Calculated properties

When the reaction SiHCl3(g) + H* → SiHCl2* + HCl(g) (exchange with a surface group; the two bonds swap partners) at a surface Si atom on (110) face of silicon capped with hydrogen atoms (1.25 nm² slab cell) is calculated with transition-state theory on ωB97M-V//r²SCAN+rVV10 (remark: not checked against measurements), the lg(k/s⁻¹), adsorbed state → TS, at 800 °C is -0.3.